## bilayer of Sb4Te3Se3
r²SCAN+rVV10 results
remark: this method failed a lab check: work of separation
interlayer separation energy: 0.306 J/m^2

## tetragonal Hf3Ge(100)/tetragonal HfO2(100) interface
r²SCAN+rVV10 results
shortest interatomic distance across the interface: 2.18 angstrom
dipole potential step across the interface: 1.47 eV

## YTe contact to ZnO(000-1)
r2SCAN meta-GGA results
interfacial energy: -2.75 J/m^2

## rhombohedral Bi2Se3(0001) covered by SiO2(110) [I-42d]
r²SCAN+rVV10 with HSE06 band edges results
valence band step from the substrate to the film: -3.74 eV

## cubic FeRh(110)/hexagonal Si3N4(11-20) interface
r²SCAN+rVV10 results
shortest interatomic distance across the interface: 1.72 angstrom
dipole potential step across the interface: -3.63 eV

## Fd-3m Si(100) on Fm-3m CaSe(100)
r²SCAN+rVV10 results
work of interfacial separation: 0.72 J/m^2
shortest interatomic distance across the interface: 2.48 angstrom
dipole potential step across the interface: 1.74 eV

## InGaAs (In fraction 0.4375)/InGaP (In fraction 0.9375) interface on InP(001)
HSE06+SOC results
conduction band step from the first layer to the second layer: 0.302 eV
valence band step from the second layer to the first layer: 0.436 eV
calculated band gap Eg of the first layer: 0.627 eV
calculated band gap Eg of the second layer: 1.365 eV

## tetragonal Ti5Si4(001)/hexagonal Pd2Si(10-10) interface
r²SCAN+rVV10 results
work of interfacial separation: 3.54 J/m^2
shortest interatomic distance across the interface: 2.36 angstrom
contact potential difference Φ(film) − Φ(substrate): -1.19 eV

## fcc Pd(110)/cubic RbGeI3(110) interface
r²SCAN+rVV10 with HSE06 band edges results
remark: this method failed a lab check: a barrier's change between two metals on one substrate
Ec − EF at the interface: 1.06 eV
EF − Ev at the interface: -0.70 eV

## Pt(111) on Sc2O3(110) (bixbyite structure)
r²SCAN+rVV10 results
remark: this method failed a lab check: a work of adhesion's change between two substrates
work of separation (WoS): 1.40 J/m^2
work of adhesion (limited to the metal's work of cohesion): 1.40 J/m^2
contact angle (CA): 110 deg

## fcc Co(110)/monoclinic TiS3(001) interface
r²SCAN+rVV10 results
shortest interatomic distance across the interface: 2.26 angstrom
dipole potential step across the interface: -0.37 eV

## tetragonal Sn(100)/tetragonal FePt(001) interface
r²SCAN+rVV10 results
work of interfacial separation: 2.83 J/m^2
shortest interatomic distance across the interface: 2.64 angstrom
contact potential difference Φ(film) − Φ(substrate): -0.50 eV